DFT results

compound	system	functional	change in outward dipole moment per cell from the pre-reaction to the post-reaction surface (any gaseous product removed) [e Å]
α-cristobalite SiO2(101) slab with 4.9 single Si–OH groups per square nanometer of surface	reaction Ge-O-H* + SiCl4 → Ge-O-SiCl3* + HCl (next cycle's ligand exchange; following O-H* + GeCl4 → O-GeCl3* + HCl and then O-GeCl3* + H2O → O-GeCl2(OH)* + HCl and then O-GeCl2(OH)* + H2O → O-GeCl(OH)2* + HCl and then O-GeCl(OH)2* + H2O → O-Ge(OH)3* + HCl; the grafted Ge is bonded to one O of the surface), periodic cell with a 1.63 nm² cross section	r2SCAN+rVV10	-0.14